| compound | system | theory | remark | result |
|---|---|---|---|---|
| hydroxylated α-cristobalite SiO₂(101) (single silanols, 4.9 OH/nm²) | surface O atom (bonded to H and Si, and to Fe of the adsorbate; level with the adsorbate-free surface's top heavy atom) beside the adsorbed product of the step O-H* + Fe(iPr-amd)2 → O-Fe(iPr-amd)* + HiPr-amd (iPr-amd = N,N'-diisopropylacetamidinato), surface coverage 0.61 nm⁻² | r2SCAN ΔSCF on r2SCAN+rVV10 geometries | its lab check passed, but had no case like this; the product may have lower forms; less sure, as electrons probably drifted into a level that the hole pulls down | O 1s BE (vs. E_vac of the adsorbate-free surface, one-point calibration to experiment) 539.04 eV; O 1s binding energy shift relative to the substrate peak 1.07 eV; final-state contribution to the O 1s core-level shift relative to the substrate peak 0.13 eV |
| Ti(OiPr)4 adsorbed on Si0.5Ge0.5(100), with OH on each dimer's Si and H on its Ge, on alternate sides of the row | molecular adsorbate, areal density 0.41 nm⁻² | r2SCAN+rVV10 | one random arrangement of the alloy | d_min(H···O) for O-H···O hydrogen bonds donated by the surface 1.70 angstrom; largest change in Ti-O bond length on adsorption -0.032 angstrom; largest change in C-O bond length on adsorption 0.024 angstrom |
| layered hexagonal phase of AlN containing beryllium at 16.7% and silicon at 16.7% of the cation sites, constrained to stay flat | zero stress, one Al₃₂Be₈Si₈N₄₈ special quasirandom structure (SQS) | r2SCAN+rVV10 | - | V per cation 18.46 Å³; c/a ratio 1.298 |
| shorted Hf₀.₅Zr₀.₅O₂ FeCAP (Pca21 phase, (001) orientation) with TaC(110) on both sides | N = 8 cation planes, ordered alloy, strained rock-salt TaC fitted to the film, atomically sharp single-domain model, polarization referenced to cubic fluorite, plane index rising from the interface P points away from | r2SCAN+rVV10 | not checked against measurements | LDOS at EF (cation plane 7) 0.0046 per eV per cation; LDOS at EF (cation plane 8) 0.084 per eV per cation |